DFT results

crystal	symmetry	functional	bulk modulus B0 [GPa]	observed
tetragonal Ge2 Sb2 Ta1 Zr1	#99	r2SCAN meta-GGA	120	-
TaWMn4	P-3m1	r2SCAN meta-GGA	127	-
Ag2In	Cmcm	r2SCAN meta-GGA	84	-
orthorhombic I3 Pb1 Rb1	#62	r²SCAN+rVV10	17	-
Y4CoRh	C2/c	r2SCAN meta-GGA	57	-
orthorhombic Au1 Cu2 Mg1	#59	r2SCAN meta-GGA	116	-
SrCaPt2Ga4	Amm2	r2SCAN meta-GGA	64	-
monoclinic Ga1 Ir1 Ni1	#12	r2SCAN meta-GGA	229	-
tetragonal Ir4 La1 Sn6	#121	r2SCAN meta-GGA	133	-
tetragonal Ag1 Cu2 S4 Ta1	#111	r2SCAN meta-GGA	35	-
TiTa2Rh9	P4/mmm	r2SCAN meta-GGA	274	-
tetragonal Hf1 Mo1 Sn1	#107	r2SCAN meta-GGA	156	-
cubic As4 Si1 Sr4	#218	r²SCAN+rVV10	49	-
filled skutterudite BaPt4Ge12	-	r2SCAN meta-GGA	109	-
rhombohedral Pt1 Se2	#166	r²SCAN+rVV10	43	-
rhombohedral Cr1 N2 Sc1	#166	r2SCAN meta-GGA	238	-
PdAlCrO6	P42nm	r2SCAN meta-GGA	240	-
tetragonal Al1 Ba2 O6 W1	#139	r²SCAN+U	175	-
tetragonal Ti1 V4 W5	#123	r2SCAN meta-GGA	242	-
monoclinic Se4 Ti1 Zr2	#12	r2SCAN meta-GGA	73	-
β-HgO2	-	r²SCAN+rVV10	65	-
tetragonal Ga1 Ni1 Te2	#122	r²SCAN+rVV10	58	-
Ca5Ni2Sb	I4/mcm	r2SCAN meta-GGA	38	-
monoclinic Cl2 La3 Si3	#12	r²SCAN+rVV10	66	-
tetragonal Co1 Mn2 Pt1	#123	r2SCAN meta-GGA	186	-
tetragonal Ca2 Mg1 Pd3 Si4	#115	r2SCAN meta-GGA	99	-
tetragonal Cu1 Rh2 Zr1	#123	r2SCAN meta-GGA	200	-
cubic Ag1 Cu7	#225	r2SCAN meta-GGA	152	-
trigonal Hf3 Ti1 Zn8	#156	r2SCAN meta-GGA	122	-
C4H8GeO8	P21/c	r²SCAN+rVV10	25	-
rhombohedral Al	#166	r2SCAN meta-GGA	90	Al (Fm-3m): bulk modulus = 72.2 GPa (300 K)
orthorhombic As1 Ni1 Ti1	#62	r2SCAN meta-GGA	177	-